Simulation summary

At the r2SCAN+rVV10 level, monoclinic La₄BiSbTe₂ (P2/m) shows a C11 of 95.7 GPa, a C12 of 29.6 GPa, a C13 of 45.5 GPa, a C22 of 98.4 GPa, a C23 of 46.3 GPa and a C33 of 81.6 GPa.
At the r2SCAN meta-GGA level, monoclinic La₂PtGe₂ (C2/m) shows a C46 of -10.2 GPa.